intermetallic CaPtCd₂ (Pnma, no. 62) by DFT-r2SCAN -> mean Bader charge (Ca) 1.40 e, mean Bader charge (Pt) -1.38 e, mean Bader charge (Cd) -0.01 e
Cu₃PSe₃S (Cm, no. 8) by DFT-r2SCAN -> mean Bader charge (Cu) 0.47 e, mean Bader charge (P) 0.61 e, mean Bader charge (Se) -0.44 e, mean Bader charge (S) -0.70 e
Ti8Nb6Al (R-3) by DFT-r2SCAN -> mean Bader charge (Ti) 0.62 e, mean Bader charge (Nb) -0.66 e, mean Bader charge (Al) -1.00 e
BaAlSbS₄ (P2₁/m, no. 11) by r2SCAN+rVV10 -> mean Bader charge (Ba) 1.55 e, mean Bader charge (Al) 2.35 e, mean Bader charge (Sb) 1.30 e, mean Bader charge (S) -1.30 e
C8H10Cl2N6Zn (C2/c) by r2SCAN+rVV10 -> mean Bader charge (Zn) 1.19 e, mean Bader charge (C) 0.69 e, mean Bader charge (N) -1.32 e, mean Bader charge (H) 0.26 e, mean Bader charge (Cl) -0.69 e
rubidium potassium calcium chloride Rb₂KCaCl₅ (Immm, no. 71) by r2SCAN+rVV10 -> mean Bader charge (Rb) 0.86 e, mean Bader charge (K) 0.91 e, mean Bader charge (Ca) 1.57 e, mean Bader charge (Cl) -0.84 e
ordered Ta₀.₅Nb₀.₅Zn (P4/mmm, no. 123) by DFT-r2SCAN -> mean Bader charge (Ta) 0.56 e, mean Bader charge (Nb) 0.58 e, mean Bader charge (Zn) -0.57 e
magnesium rhodium antimonide Mg₂Rh₃Sb₂ (R3m, no. 160) by DFT-r2SCAN -> mean Bader charge (Mg) 1.62 e, mean Bader charge (Rh) -1.08 e, mean Bader charge (Sb) 0.00 e
intermetallic Sc₃NiCu₂Al₃ (P-62m, no. 189) by DFT-r2SCAN -> mean Bader charge (Sc) 1.53 e, mean Bader charge (Ni) -2.98 e, mean Bader charge (Cu) -1.91 e, mean Bader charge (Al) 0.73 e
CsAuCl2 (R-3m) by r2SCAN+rVV10 -> mean Bader charge (Cs) 0.89 e, mean Bader charge (Au) 0.26 e, mean Bader charge (Cl) -0.57 e
indium titanium telluride InTi₄Te₈ (R3m, no. 160) by r2SCAN+rVV10 -> mean Bader charge (In) 0.78 e, mean Bader charge (Ti) 1.46 e, mean Bader charge (Te) -0.83 e
ThNi₂B₂C (I4/mmm, no. 139) by DFT-r2SCAN -> mean Bader charge (Th) 2.00 e, mean Bader charge (Ni) -0.18 e, mean Bader charge (B) 0.41 e, mean Bader charge (C) -2.48 e
yttrium copper arsenide Y₄Cu₅As₈ (Amm2, no. 38) by DFT-r2SCAN -> mean Bader charge (Y) 1.78 e, mean Bader charge (Cu) 0.06 e, mean Bader charge (As) -0.93 e
scandium titanium arsenide Sc₄TiAs₅ (I4/m, no. 87) by DFT-r2SCAN -> mean Bader charge (Sc) 1.65 e, mean Bader charge (Ti) 1.56 e, mean Bader charge (As) -1.63 e
intermetallic NbVPd₄ (C2/m, no. 12) by DFT-r2SCAN -> mean Bader charge (Nb) 1.36 e, mean Bader charge (V) 1.13 e, mean Bader charge (Pd) -0.62 e
rubidium iron tantalum selenide RbFeTaSe₃ (P2₁/m, no. 11) by DFT-r2SCAN -> mean Bader charge (Rb) 0.81 e, mean Bader charge (Fe) 0.49 e, mean Bader charge (Ta) 1.67 e, mean Bader charge (Se) -0.99 e